DFT results

Formula, Case, Method, Remark, Result
a-In₂O₃, "In atom (bonded to 5 O at 2.07 to 2.28 Å), defect-free, quenched sample 6", HSE06 on r2SCAN geometries, "such values missed their lab check, which had only other elements; a learned potential made the glass", indium-115 quadrupolar coupling C_Q -202 MHz
m-ZrO₂, "O-site Se, on the O site with 4 Zr neighbours at a mean 2.21 Å, net spin 0 μB at charge +4 and 1 μB at charge +3, in a metastable form at charge +3", DD-r2SCAN + one-dimensional multiphonon theory with HSE06 coupling, "it has rearranged away from the named sites; one charge is never the lowest (negative U); the host also self-traps holes; the repulsion is overstated; depends on where the coupling is taken; such values missed their lab check badly, and real capture can be far faster", "hole capture cross-section σp at 300 K via direct multiphonon emission, defect charge q = +3 before capture 2.6e-24 cm²"
"cubic rocksalt (B1) AlN with gallium and yttrium substituting 16.7% and 16.7% of the cations, respectively", "stress-free, one quasi-random Al32Ga8Y8N48 cell", r2SCAN+rVV10, -, cell volume normalized per cation site 19.21 Å^3
"silicon (100) surface, initially bare with p(2×2) buckled dimers, after adsorption of 6.8 × 10¹⁴ HBr molecules/cm²", "reaction HBr(g) → HBr(surface, split or whole), 1.18 nm² cell", RPBE//r2SCAN+rVV10, "r2SCAN+rVV10 missed its lab check on metals; a rebuilt layer, which a real surface needn't reach", "avg. reaction energy, zero to current coverage -1.36 eV; average ΔE of reaction over the coverage range from 5.1 per nm² to the present coverage -0.20 eV"